First-principles data

With ωB97X-D3(BJ), we obtain for gaseous ZrCl3(hmds) (name: (bis(trimethylsilyl)amido)trichlorozirconium) a shortest Zr-Cl distance (center to ligand) of 2.334 Å, a longest Zr-Cl distance (center to ligand) of 2.356 Å, a Zr-N distance of 1.978 Å, a smallest Cl-Zr-Cl angle of 103 degrees, a largest Cl-Zr-Cl angle of 118 degrees and a smallest Cl-Zr-N angle of 107 degrees.